First-principles data

Q: What does DFT (r2SCAN) give for Mg2PdPt3Si4 (space group P-4m2)?
A: The reflectance (450 nm) is 53 %, the reflectance (550 nm) is 56 %, the reflectance (633 nm) is 56 % and the reflectance (650 nm) is 55 %.

Q: What does DFT (r2SCAN) give for Yb2Pd2Cd (space group P4/mbm)?
A: The reflectance (450 nm) is 50 %, the reflectance (550 nm) is 66 %, the reflectance (633 nm) is 62 % and the reflectance (650 nm) is 62 %.

Q: What does DFT (r2SCAN) give for Sc3Ni (space group Pnma)?
A: The reflectance (450 nm) is 49 %, the reflectance (550 nm) is 51 %, the reflectance (633 nm) is 54 % and the reflectance (650 nm) is 54 %.

Task: estimate the DFT (r2SCAN) result for iron trihydride (FeH3) (space group Pm-3m).
Answer: reflectance (450 nm) 38 %, reflectance (550 nm) 41 %, reflectance (633 nm) 50 % and reflectance (650 nm) 51 %

Q: What does DFT (r2SCAN) give for orthorhombic tungsten diphosphide?
A: The reflectance (450 nm) is 45 %, the reflectance (550 nm) is 48 %, the reflectance (633 nm) is 46 % and the reflectance (650 nm) is 46 %.

Q: What does DFT (r2SCAN) give for Ag5Au2Sn (space group Pbam)?
A: The reflectance (450 nm) is 73 %, the reflectance (550 nm) is 78 %, the reflectance (633 nm) is 78 % and the reflectance (650 nm) is 78 %.

Task: estimate the DFT (r2SCAN) result for Mn2C (space group P-31m).
Answer: reflectance (450 nm) 46 %, reflectance (550 nm) 47 %, reflectance (633 nm) 53 % and reflectance (650 nm) 54 %

Q: What does DFT (r2SCAN) give for Sr2Cu2Zn15 (space group R-3m)?
A: The reflectance (450 nm) is 67 %, the reflectance (550 nm) is 68 %, the reflectance (633 nm) is 68 % and the reflectance (650 nm) is 69 %.